Crystal; Symmetry; Case; expt.; Functional; Remark; B_0 [GPa]
zinc-blende NiO; F-43m; -; NiO (phase not stated): bulk modulus = 199 GPa (298 K, isothermal); rigid-ion Morse (force field); -; 143
Rb2SeBr6; Fm-3m; on the lattice of K2SeBr6; -; r2SCAN; -; 18
K4ZnBiAs; R3m; -; -; PBE; -; 13
VMn; Pm-3m; -; -; WC; -; 272
Mg3CdO4; C2/m; -; -; MACE-MPA-0 (machine-learned potential); -; 138
Ba2PTaO6; P4/mmm; -; -; LDA; -; 156
InGaAlN3; P3m1; -; -; PET-OMat-S (machine-learned potential); -; 152
Ag2Se; Cmcm; started as Cmcm; -; PBE; doubtful: it relaxed to a cell whose proportions differ from the given one's by over 8%; 23
CsO3Cl; R3m; -; -; r2SCAN; -; 18
Ti3MoAl8; Imm2; -; -; EAM (force field); -; 56
ordered Cd0.5Zn0.5Te; P3m1; -; -; LDA; -; 49
Ga2AlSbAs2; Cm; -; -; PET-OMat-S (machine-learned potential); -; 56